Task: estimate the r2SCAN+SOC result for HfPtSi [Pnma].
Answer: formation enthalpy -1.15 eV atom⁻¹